{"compound": "ilmenite NaBiO3", "space_group": "R-3", "system": "Mg substituting for Na, 1 in 6", "method": "GGA-PBE", "lattice parameter a [Å]": 5.690, "lattice parameter c [Å]": 15.76, "average distance from the impurity site to the 6 nearest atoms [Å]": 2.207, "volumetric strain based on volume per atom [%]": -2.584}
{"compound": "Li₂NbBiO₆(112̄0) slab", "space_group": "R3̄", "system": "film 5.3 angstroms in thickness", "method": "GGA-PBEsol", "remark": "doubtful: it includes the strain energy of another functional's geometry", "surface energy [J/m^2]": 0.9}
{"compound": "NbMoTe₄", "space_group": "P6̄m2", "system": "neutral Te vacancy defect (next to 3 Nb), periodic cell with 24 atoms", "method": "r2SCAN+SOC", "mean density of states in a window of roughly ±0.4 eV centred on E_F [states/eV per atom]": 0.264}
{"compound": "Ca2TiMn2O8", "space_group": "C2/m", "method": "r²SCAN", "maximum local spin moment [μB]": 2.459}